Calculated properties

When interstitial C at the Σ3 (111)[1-10] symmetric tilt grain boundary in CsCl-type NiAl (GB solute coverage = 1.76 atoms nm⁻²) is calculated with PBEsol (remark: not checked against measurements), the energy of segregation from the same kind of site in bulk NiAl to the most stable site (negative if bound) is -1.21 eV.